DFT-r2SCAN gives monoclinic CdZn2S3 (Cc, No. 9) a mean distance from Zn to its 4 nearest neighbours of 2.343 Å.
DFT-r2SCAN predicts that orthorhombic Sr3ZnCuO5 (Imm2, No. 44) has a mean distance from Zn to its 4 nearest neighbours of 2.004 Å.
DFT-HSE06 predicts that HgZnCd2SSe3 (Cm) has a mean distance from Zn to its 4 nearest neighbours of 2.466 Å and a mean distance from Cd to its 4 nearest neighbours of 2.628 Å.
DFT-r2SCAN gives monoclinic MgZn3Hg2S5Se (Cm, No. 8) a mean distance from Zn to its 4 nearest neighbours of 2.365 Å and a mean distance from Hg to its 4 nearest neighbours of 2.570 Å.
DFT-r2SCAN predicts that Zn3CdSb4P4 (P1) has a mean distance from Zn to its 4 nearest neighbours of 2.638 Å.
DFT-r2SCAN predicts that orthorhombic Mg2ZnSn3O6 (Fmm2, No. 42) has a mean distance from Zn to its 4 nearest neighbours of 2.082 Å.
DFT-HSE06 predicts that monoclinic ZnSiP2 (Cm, No. 8) has a mean distance from Zn to its 4 nearest neighbours of 2.366 Å.